{"formula": "ZnLaO₂", "sg": "C2/m", "xc": "r2SCAN", "ρ_calc [g/cm3]": 5.35, "energy above the lowest-energy combination of other phases [meV/atom]": 196, "cohesion energy [eV atom⁻¹]": 5.29, "N(EF) [per eV per atom]": 0.14}
{"formula": "InCoF₇", "sg": "P4/nmm", "xc": "r2SCAN+U+rVV10", "volume per atom [Å3/atom]": 12.3}
{"formula": "magnesium selenide (MgSe)", "sg": "I4̄", "case": "treated as non-magnetic", "xc": "r2SCAN", "theoretical bandgap [eV]": 2.78, "experimental value": "MgSe (zincblende, F-43m): band gap = 4.0 eV"}
{"formula": "Ni₅Hf₂N", "sg": "Pmmm", "xc": "r2SCAN", "remark": "the magnetic order is undecided", "magnetic moment per atom [Bohr magnetons per atom]": 0.01}
{"formula": "Cu₂Bi₂O₅", "sg": "P4₂/m", "xc": "r2SCAN+rVV10", "largest atom-resolved magnetic moment [Bohr magnetons]": 0.58, "saturation magnetization [T]": 0.00, "lowest energy among non-FM spin configurations, referenced to FM [meV per magnetic atom]": -30}
{"formula": "AlGa₂InO₆", "sg": "Pna2₁", "xc": "r2SCAN", "volume per atom [Å3/atom]": 10.8}
{"formula": "Pt₃RuLa₄", "sg": "Pmm2", "xc": "r2SCAN", "ρ_calc [g/cm3]": 10.43, "energy above the lowest-energy combination of other phases [meV/atom]": 21, "cohesion energy [eV atom⁻¹]": 5.88, "N(EF) [per eV per atom]": 0.55}
{"formula": "PbSrAs₂", "sg": "I4̄2d", "xc": "HSE06 with spin-orbit coupling", "HSE06+SOC band gap [eV]": 0.19, "E_inv (HSE06, negative for inverted bands) [eV]": 0.19}
{"formula": "Fe2Co5Ga", "sg": "P4/mmm", "xc": "r2SCAN", "ρ_calc [g/cm3]": 8.63, "energy above the lowest-energy combination of other phases [meV/atom]": 17, "cohesion energy [eV atom⁻¹]": 4.65, "N(EF) [per eV per atom]": 0.53}
{"formula": "Sn₄YCsS₁₀", "sg": "P1̄", "xc": "r2SCAN+rVV10", "volume per atom [Å3/atom]": 27.3}
{"formula": "Be2NH", "sg": "R-3m", "xc": "SCAN", "volume per atom [Å3/atom]": 7.0}
{"formula": "Au3TaSe4", "sg": "P-43m", "case": "(100) surface", "xc": "r2SCAN+rVV10", "remark": "may be polar", "surface energy γ [J/m2]": 0.53}